Calculated properties

## α-cristobalite SiO2(101) slab with single (Q3) silanols at a coverage of 4.9 nm⁻², O atom (in CH5O3Si; bonded to 2 O) of the adsorbed product of the step O-SiH2Me* + O3 → O-SiHMe(OOOH)* (earlier: SiH3Me binds at O-H and loses H as H2), at a coverage of 0.61/nm²
r²SCAN+rVV10 results
remark: the product may have lower forms
shortest O–O bond: 1.42 Å
max. O-O bond distance: 1.46 Å
perpendicular height above the outermost heavy atom of the adsorbate-free substrate: 2.4 Å